Simulation summary

Within DFT-r2SCAN, Ge (Fd-3m) with N on 0.781% of the Ge sites (3.4×10²⁰ cm⁻³) (periodic array of neutral dopants, at the undoped r2SCAN lattice, site symmetry -43m) (remark: not checked against measurements) is found to have an average bond length around N of 2.145 Å, a distance of N from the ideal lattice position of 0.00 Å and an average first-shell distance around the replaced atom in the undoped lattice of 2.458 Å.
N-substituted 3C-SiC (F-43m, 1.56% of the Si sublattice, dopant concentration 7.6×10²⁰ cm⁻³) (periodic array of neutral dopants, at the undoped r2SCAN lattice, site symmetry 3m) was studied in DFT-r2SCAN (remark: not checked against measurements), where its average bond length around N equals 1.808 Å, its shortest N nearest-neighbor distance equals 1.601 Å, its max. N NN distance equals 2.428 Å, its distance of N from the ideal lattice position equals 0.33 Å, its total magnetization per dopant atom equals 1 μ_B and its average first-shell distance around the replaced atom in the undoped lattice equals 1.887 Å.
N-substituted 3C-SiC (F-43m, 0.926% of the Si sublattice, dopant concentration 4.5×10²⁰ cm⁻³) (periodic array of neutral dopants, at the undoped r2SCAN lattice, site symmetry 3m) was studied in DFT-r2SCAN (remark: not checked against measurements), where its average bond length around N equals 1.804 Å, its shortest N nearest-neighbor distance equals 1.595 Å, its max. N NN distance equals 2.433 Å, its distance of N from the ideal lattice position equals 0.34 Å, its total magnetization per dopant atom equals 1 μ_B and its average first-shell distance around the replaced atom in the undoped lattice equals 1.887 Å.
N-doped GaAs (F-43m, 6.25% of As sites substituted, 1.4×10²¹ cm⁻³) (periodic array of neutral dopants, at the undoped r2SCAN lattice, site symmetry -43m) was studied in DFT-r2SCAN (remark: not checked against measurements), where its average bond length around N equals 2.084 Å, its distance of N from the ideal lattice position equals 0.00 Å and its average first-shell distance around the replaced atom in the undoped lattice equals 2.454 Å.